First-principles data

Compound  Space group  Case  Theory  Remark  Result
RuPtO4  P21/c  -  DFT (PBEsol)  -  volume 10.5 Å^3/atom
Ga₂AlP₃  Cm, No. 8  V_P× (site 4 of 6), 36-atom cell, μ_i = μ_i(pure element)  DFT-LDA  doubtful: it includes the strain energy of another functional's geometry  formation energy 3.91 eV
MgCu₃Zn₉  P1̄, No. 2  V_Zn× (14-fold site), 26 atoms/cell  HSEsol  -  density of states within about 0.4 eV of the Fermi energy 0.178 states/eV per atom
K₂NaI₃(100) surface  Immm, No. 71  thickness t = 4.8 Å  HSE06 hybrid DFT  -  calculated lowest direct bandgap 4.753 eV
Ba₃Y₄O₉  R3, No. 146  Au_Y (site 4 of 4), 6.25% Au substitution  DFT (PBEsol)  -  unit-cell edge length a 6.029 Å; lattice constant c 25.28 Å; mean dopant–neighbour distance over the 6 closest atoms 2.212 Å; ΔV_atom/V_atom -0.635 %
CoAgCu₄(110) surface  P4mm, No. 99  thickness t = 7.3 Å  HSE06 hybrid DFT  -  calculated energy band gap 0.00 eV
NbGe(001) surface  P2₁3, No. 198  thickness t = 12.7 Å  HSE06 hybrid DFT  -  density of states within about 0.2 eV of the Fermi energy 0.350 states/eV per atom
YHf₂Rh₃  P4/mmm, No. 123  -  PET-OMat-S (machine-learned potential)  -  heat of formation -0.88 eV/atom
Rb₂NbCl₆  Fm3̄m, No. 225  -  r2SCAN meta-GGA  -  volume 28.4 Å^3/atom
SrCrNiP₂  I4̄m2, No. 119  -  DFT (PBEsol)  -  bulk modulus K 90 GPa
CdZn₃Te₄(010) surface  Cm, No. 8  thickness t = 6.5 Å  DFT (PBEsol)  -  γ_surf 0.32 J/m2
ScHfRuCo(110) surface  F4̄3m, No. 216  thickness t = 4.4 Å  HISS+SOC  -  calculated energy band gap 0.00 eV